DFT results

a 5-layer stack of MoS2 in AbA CaC BcB CaC AcA stacking, sites lettered from the bottom, anions in capitals | HSE06 on r2SCAN+rVV10 geometries (remark: not checked against measurements) | computed E_gap: 1.50 eV
monoclinic (P21/c) HfO2 with Gd on 6.25% of the cation sites and compensating vacancies on 1.56% of the O sites, clamped to the polar phase's (001) plane at -2% biaxial strain, in its own lowest orientation, one quasi-random Hf30Gd2O63 cell | LDA (remark: not checked against measurements; 4f levels left out) | computed E_gap (counting any defect levels): 3.73 eV
wurtzite AlN with Mg on 16.7% of the cation sites and Hf on 16.7% of the cation sites, stress-free, one quasi-random Al32Mg8Hf8N48 cell, uniform polarization reversal through the layered hexagonal structure | HSE06 on r2SCAN+rVV10 geometries | computed E_gap (at the transition state): 2.32 eV
NaCl-type AlN with 25% Mg and 8.33% Mo substitution on the cation sublattice, stress-free, one quasi-random Al32Mg12Mo4N48 cell | r2SCAN (remark: the same calculation in HSE06 missed its lab check) | computed E_gap (counting any defect levels): 0.97 eV
C-doped antipolar orthorhombic Pbca HfO2 with 3.12% of the cation sites occupied by C, stress-free, one quasi-random Hf31CO64 cell | r2SCAN (remark: not checked against measurements) | computed E_gap (counting any defect levels): 4.33 eV
polar orthorhombic (Pca21) Hf0.5Zr0.5O2 with Ga on 12.5% of the cation sites and Ta on 12.5% of the cation sites, stress-free, one quasi-random Hf12Zr12Ga4Ta4O64 cell | HSE06 (remark: not checked against measurements; the polar phase is strongly distorted) | computed E_gap (counting any defect levels): 5.47 eV
Gd/Ta co-substituted Pca2₁ ZrO2 (Gd on 6.25% of cation sites, Ta on 6.25% of cation sites), stress-free, one quasi-random Zr28Gd2Ta2O64 cell | PBEsol (remark: not checked against measurements; 4f levels left out) | computed E_gap (counting any defect levels): 3.64 eV
Hf0.5Zr0.5O2:La (Pca2₁, 6.25% cation-site substitution, 1.56% of O sites vacant for charge balance), (001) film at 0% biaxial strain, one quasi-random Hf15Zr15La2O63 cell, uniform polarization reversal with the polar and spacer layers swapping roles | HSE06 on r2SCAN+rVV10 geometries (remark: the band's highest image may be no saddle) | computed E_gap (at the transition state): 5.17 eV
rutile TiO2, (101) film clamped to the lattice of IrO2, space group P21/c | HSE06 on r2SCAN+rVV10 geometries (remark: not checked against measurements) | computed E_gap: 3.44 eV
polar orthorhombic (Pca21) ZrO2 with Ga on 6.25% of the cation sites and compensating vacancies on 1.56% of the O sites, (111) film at +3% biaxial strain, one quasi-random Zr30Ga2O63 cell | HSE06 on r2SCAN+rVV10 geometries (remark: not checked against measurements; the polar phase is strongly distorted) | computed E_gap (counting any defect levels): 5.12 eV
monoclinic (P21/c) ZrO2 with Al on 9.38% of the cation sites and V on 9.38% of the cation sites, stress-free, one quasi-random Zr26Al3V3O64 cell | r2SCAN (remark: not checked against measurements) | computed E_gap (counting any defect levels): 2.43 eV
polar Pca2₁ orthorhombic HfO2, (111) film at +1% biaxial strain | LDA (remark: not checked against measurements) | computed E_gap: 4.33 eV
wurtzite Al0.67Sc0.33N with Be on 6.25% of the cation sites and compensating vacancies on 2.08% of the N sites, stress-free, one quasi-random Al29Sc16Be3N47 cell, lowest unconstrained path found for polarization reversal in 48 formula units | HSE06 on r2SCAN+rVV10 geometries | computed E_gap (at the transition state): 3.06 eV
antipolar Pbca-ZrO2 with 6.25% of the host cations replaced by gadolinium and 1.56% of the oxygen sites left vacant to compensate, clamped to the polar phase's (001) plane at 0% biaxial strain, in its own lowest orientation, one quasi-random Zr30Gd2O63 cell | HSE06 on r2SCAN+rVV10 geometries (remark: not checked against measurements; 4f levels left out) | computed E_gap (counting any defect levels): 4.93 eV
perovskite SrTiO3 with 1 Zr for Ti in 4 formula units, (001) film clamped to the lattice of SrMoO3, space group P1 | DD-PBE0 on r2SCAN+rVV10 geometries (remark: not checked against measurements; for one orientation of the dopants) | computed E_gap: 4.02 eV
antipolar Pbca-ZrO2 with 3.12% of the host cations replaced by indium and 3.12% by tantalum, stress-free, one quasi-random Zr30InTaO64 cell | HSE06 on r2SCAN+rVV10 geometries (remark: not checked against measurements) | computed E_gap (counting any defect levels): 5.25 eV